Calculated properties

| Crystal | Symmetry | Functional | Result |
|---|---|---|---|
| InGa₃Te₂S₂ | #156 | vdW-DF3-opt1 | single-crystal elastic constant C44 10.89 GPa; Poisson's ratio (Voigt–Reuss–Hill average) 0.255 |
| Cd2GeSiSb4 | I-4 | PET-MAD-S 1.6 (machine-learned potential) | single-crystal elastic constant C44 30.04 GPa; Poisson's ratio (Voigt–Reuss–Hill average) 0.290; isotropic aggregate V_P 3.787 km/s; polycrystalline transverse sound velocity 2.058 km/s; θ_D from elastic constants 218.0 K |
| GaMoO₄F | #129 | SevenNet-0 (machine-learned potential) | single-crystal elastic constant C44 27.57 GPa; Poisson's ratio (Voigt–Reuss–Hill average) 0.294; isotropic aggregate V_P 4.505 km/s; polycrystalline transverse sound velocity 2.433 km/s; θ_D from elastic constants 336.3 K |
| CaYZn | #107 | SevenNet-l3i5 (machine-learned potential) | single-crystal elastic constant C44 15.70 GPa; Poisson's ratio (Voigt–Reuss–Hill average) 0.281; isotropic aggregate V_P 3.664 km/s; polycrystalline transverse sound velocity 2.022 km/s; θ_D from elastic constants 220.0 K |
| MoNiCu₂ | #99 | PET-OMat-S (machine-learned potential) | single-crystal elastic constant C44 111.0 GPa; Poisson's ratio (Voigt–Reuss–Hill average) 0.323; isotropic aggregate V_P 5.391 km/s; polycrystalline transverse sound velocity 2.758 km/s; θ_D from elastic constants 396.0 K |
| La4IrZn3 | P4/mmm | PET-OMat-S (machine-learned potential) | single-crystal elastic constant C44 17.44 GPa; Poisson's ratio (Voigt–Reuss–Hill average) 0.351; isotropic aggregate V_P 3.232 km/s; polycrystalline transverse sound velocity 1.549 km/s; θ_D from elastic constants 175.7 K |
| Ta₂TiNb₃ | #166 | PET-OMat-S (machine-learned potential) | single-crystal elastic constant C44 34.96 GPa; Poisson's ratio (Voigt–Reuss–Hill average) 0.381; isotropic aggregate V_P 4.660 km/s; polycrystalline transverse sound velocity 2.041 km/s; θ_D from elastic constants 259.9 K |
| GdTmIn | #194 | PET-OMat-S (machine-learned potential) | single-crystal elastic constant C44 27.61 GPa; Γ-point frequency of the computational cell's topmost phonon branch 134.9 cm^-1; ΔH_mix relative to Tm₂In (P63/mmc) and Gd₂In (P63/mmc) 11.06 meV atom⁻¹; Poisson's ratio (Voigt–Reuss–Hill average) 0.277; isotropic aggregate V_P 3.139 km/s; polycrystalline transverse sound velocity 1.744 km/s |
| CsNa₂As | #225 | PBEsol | single-crystal elastic constant C44 0.72 GPa |
| Rh2CuAl3 | P4/mmm | PET-OMAD-S (machine-learned potential) | single-crystal elastic constant C44 107.2 GPa; Poisson's ratio (Voigt–Reuss–Hill average) 0.302; isotropic aggregate V_P 5.945 km/s; polycrystalline transverse sound velocity 3.165 km/s; θ_D from elastic constants 447.4 K |
| Cs2SnH6 | Fm-3m | PBEsol | single-crystal elastic constant C44 7.94 GPa; Poisson's ratio (Voigt–Reuss–Hill average) 0.286; isotropic aggregate V_P 2.516 km/s; polycrystalline transverse sound velocity 1.378 km/s; θ_D from elastic constants 172.7 K |
| HfNi₂B₂ | #139 | SevenNet-l3i5 (machine-learned potential) | single-crystal elastic constant C44 107.3 GPa; Poisson's ratio (Voigt–Reuss–Hill average) 0.292; isotropic aggregate V_P 5.773 km/s; polycrystalline transverse sound velocity 3.129 km/s; θ_D from elastic constants 476.7 K |
| BaAgAl | #129 | PET-OMat-S (machine-learned potential) | single-crystal elastic constant C44 8.77 GPa; Poisson's ratio (Voigt–Reuss–Hill average) 0.344; isotropic aggregate V_P 2.837 km/s; polycrystalline transverse sound velocity 1.385 km/s; θ_D from elastic constants 149.1 K |
| Mo3Au2 | I4/mmm | SevenNet-l3i5 (machine-learned potential) | single-crystal elastic constant C44 66.14 GPa; Poisson's ratio (Voigt–Reuss–Hill average) 0.409 |
| CaCu2SiS4 | I-42m | SevenNet-0 (machine-learned potential) | single-crystal elastic constant C44 23.22 GPa; Poisson's ratio (Voigt–Reuss–Hill average) 0.385; isotropic aggregate V_P 4.859 km/s; polycrystalline transverse sound velocity 2.103 km/s; θ_D from elastic constants 261.6 K |
| Nb₃Zn₂In | #123 | MACE-MPA-0 (machine-learned potential) | single-crystal elastic constant C44 103.6 GPa; Poisson's ratio (Voigt–Reuss–Hill average) 0.324; isotropic aggregate V_P 5.250 km/s; polycrystalline transverse sound velocity 2.681 km/s; θ_D from elastic constants 346.1 K |
| BaMgCu₂Al₂ | #164 | PET-MAD-S 1.6 (machine-learned potential) | single-crystal elastic constant C44 21.24 GPa; Poisson's ratio (Voigt–Reuss–Hill average) 0.258; isotropic aggregate V_P 4.692 km/s; polycrystalline transverse sound velocity 2.679 km/s; θ_D from elastic constants 319.4 K |
| Ag₂CuIn | #123 | PET-OMAD-S (machine-learned potential) | single-crystal elastic constant C44 36.86 GPa; Poisson's ratio (Voigt–Reuss–Hill average) 0.385 |
| RbK₂ScBr₆ | #146 | MACE-MPA-0 (machine-learned potential) | single-crystal elastic constant C44 5.72 GPa; Poisson's ratio (Voigt–Reuss–Hill average) 0.327; isotropic aggregate V_P 2.502 km/s; polycrystalline transverse sound velocity 1.268 km/s; θ_D from elastic constants 124.1 K |
| Ag₃NbS₃Se | #160 | PET-OMat-S (machine-learned potential) | single-crystal elastic constant C44 16.54 GPa; Poisson's ratio (Voigt–Reuss–Hill average) 0.284; isotropic aggregate V_P 3.038 km/s; polycrystalline transverse sound velocity 1.669 km/s; θ_D from elastic constants 181.2 K |
| CdLaPt2Al2 | P-3m1 | SevenNet-l3i5 (machine-learned potential) | single-crystal elastic constant C44 20.41 GPa; Poisson's ratio (Voigt–Reuss–Hill average) 0.390; isotropic aggregate V_P 3.717 km/s; polycrystalline transverse sound velocity 1.582 km/s; θ_D from elastic constants 195.7 K |
| AgInGa₄S₄Se₄ | #111 | PET-OMat-S (machine-learned potential) | single-crystal elastic constant C44 12.75 GPa; Γ-point frequency of the computational cell's topmost phonon branch 323.4 cm^-1; ΔH_mix relative to AgIn₅S₄Se₄ (P4̄2m) and AgGa₅S₄Se₄ (P4̄2m) 8.091 meV atom⁻¹; Poisson's ratio (Voigt–Reuss–Hill average) 0.305; isotropic aggregate V_P 3.442 km/s; polycrystalline transverse sound velocity 1.825 km/s |
| LaIr₃Pt₂ | #191 | PET-OMat-S (machine-learned potential) | single-crystal elastic constant C44 89.21 GPa; Poisson's ratio (Voigt–Reuss–Hill average) 0.317; isotropic aggregate V_P 4.316 km/s; polycrystalline transverse sound velocity 2.233 km/s; θ_D from elastic constants 282.0 K |
| BaPt2Ni | R-3m | MACE-MPA-0 (machine-learned potential) | single-crystal elastic constant C44 11.07 GPa; Poisson's ratio (Voigt–Reuss–Hill average) 0.312 |